Computed values

crystal  symmetry  case  theory  result
Pd9AuSn2  P4/mmm  neutral Pd vacancy (site 4 of 4), 24-atom cell  r2SCAN  density of states within about 0.4 eV of the Fermi level 0.671 states/eV per atom
TaTi₅C₄Si₂  P3̄m1  W replacing Ti (site 1 of 3), 1 in every 20 substituted  r²SCAN+SOC  density of states within about 0.4 eV of the Fermi level 0.314 states/eV per atom
B2 RhAl  Pm-3m  Ru substituting for Al, 12.5% Ru  mBEEF  density of states within about 0.4 eV of the Fermi level 0.575 states/eV per atom; spin polarisation near the Fermi level -12.45 %; largest spin moment on one atom 1.176 μB
1T-VS₂  -  -  LDA  density of states within about 0.4 eV of the Fermi level 0.671 states/eV per atom; spin polarisation near the Fermi level 4.86 %; largest spin moment on one atom 0.422 μB
Rh₃Pd  P4/mmm  -  LDA  density of states within about 0.4 eV of the Fermi level 1.495 states/eV per atom
SrMg₄Ge₃  P4/mmm  Ba replacing Sr, 1 in every 4 substituted  HISS  density of states within about 0.4 eV of the Fermi level 0.088 states/eV per atom
Ti2S3  P-31c  neutral Ti interstitial, 40-atom cell  r²SCAN-L  density of states within about 0.4 eV of the Fermi level 0.745 states/eV per atom
Ga2AlN2As  P3m1  -  r2SCAN  density of states within about 0.4 eV of the Fermi level 0.096 states/eV per atom